{"formula": "BaSrAuP", "sg": "F-43m, No. 216", "xc": "WC", "calculated minimum vertical band gap [eV]": 0.834}
{"formula": "barium digermanate", "sg": "P-1, No. 2", "xc": "rigid-ion Morse (force field)", "isotropic shear modulus μ (Hill approximation) [GPa]": 61.99, "Young's modulus (Voigt–Reuss–Hill average) [GPa]": 154.1, "max. Γ phonon freq. (computed cell) [cm^-1]": 886.8, "Voigt-Reuss-Hill Poisson ratio ν_VRH": 0.243, "vL (polycrystal) [km s⁻¹]": 5.501, "polycrystalline transverse sound velocity [km s⁻¹]": 3.204}
{"formula": "KSeO2Br", "sg": "P21/m", "xc": "SevenNet-0 (machine-learned potential)", "lowest q = 0 optical phonon frequency ν_opt (minus sign if imaginary) [cm^-1]": 27.84}
{"formula": "calcium orthogermanate", "sg": "Pbam, No. 55", "case": "on the lattice of Ca2SnO4", "xc": "AM05", "calculated energy band gap [eV]": 2.34}